DFT results

Q: What does HSE06 give for a two-dimensional crystal of SnMoS3Se [C2/m] (2 layers)?
A: The calculated band gap is 0.00 eV.

Task: estimate the r2SCAN result for Pb replacing Mg (Pb_Mg) in Mg-Sc-Au-Zn compound Mg2Sc2Au3Zn [P-4m2] (1 in 8).
Answer: lattice constant a 4.703 Å, lattice constant c 6.659 Å, mean distance from the doped site to its 8 nearest neighbours 3.020 Å and change in volume per atom 1.420 %

Q: What does MACE-MPA-0 (machine-learned potential) give for iron arsenide (Fe3As) [Pm-3m]?
A: The volume is 12.1 Å³ per atom.

Q: What does HSE06 give for Si replacing Ga (Si_Ga) in Hf4GaC2Se [P-6m2] (1 in 4)?
A: The density of states within about 0.4 eV of the Fermi level is 0.201 states/eV per atom.

Task: estimate the HSE06+D3(BJ) result for P substituting for Se (site 6 of 7) in Sn3GeSSe7 [Cm] (1 in 21).
Answer: calculated widest gap near the Fermi level 0.428 eV and calculated gap between filled and empty levels 0.000 eV

Q: What does r2SCAN give for molybdenum chromium palladium nitride (Mo2CrPdN) [P4/mmm] (remark: doubtful)?
A: The volume is 13.2 Å³ per atom.

Task: estimate the LDA result for the (10-10) surface plane of Co-Ni-Zn compound CoNi2Zn [R-3m] (5.8 Å film).
Answer: work function 4.67 eV

Task: estimate the HSE06 result for the (001) surface plane of V-W compound V4W3 [I4/mmm] (10.6 Å film) (remark: doubtful: it includes the strain energy of another functional's geometry).
Answer: surface energy 3.99 J/m²

Task: estimate the rev-vdW-DF2 result for ordered Sn0.4Ge0.6Se0.2Te0.8 [R3m].
Answer: mean electron mass 0.30 electron masses

Task: estimate the PBEsol result for W substituting for Al in A15 Mo3Al [Pm-3n] (1 in 8).
Answer: density of states within about 0.4 eV of the Fermi level 0.518 states/eV per atom

Task: estimate the HSE06 result for Bi replacing S (Bi_S) (next to 1 Sb) in a sheet of SbS2 (1 in 20) (remark: doubtful: the cells may differ in a second way, such as a distortion that only some of them made, so their differences needn't come from the stated change).
Answer: electron affinity 4.54 eV

Task: estimate the r2SCAN result for Cu2HgSiS3Se [Cm].
Answer: volume 20.0 Å³ per atom

Q: What does r2SCAN give for a (11-20)-cut slab of strontium lanthanum zinc silicide (SrLaZn2Si2) (about 8 Å thick (on the ordered crystal's own axes), with Ce for the outermost La) (remark: doubtful: the cells may be in different spin or electronic states, so their differences needn't come from the stated change)?
A: The density of states within about 0.2 eV of the Fermi level is 0.526 states/eV per atom.

Q: What does MACE-MPA-0 (machine-learned potential) give for ordered In0.6Ga0.4P0.4As0.6 [Cm]?
A: The volume is 26.2 Å³ per atom.

Q: What does PBEsol give for Li substituting for Ni (site 2 of 4) in MnPt2Ni5 [Pmmm] (1 in 20)?
A: The density of states within about 0.4 eV of the Fermi level is 1.348 states/eV per atom, the spin polarisation near the Fermi level is -13.76 %, the net spin moment of the cell is 24.72 μB and the largest spin moment on one atom is 3.244 μB.

Task: estimate the PBEsol result for a neutral Ag vacancy (8-fold site) in BaAg3In4 [P4/mmm] (32-atom cell).
Answer: density of states within about 0.4 eV of the Fermi level 0.453 states/eV per atom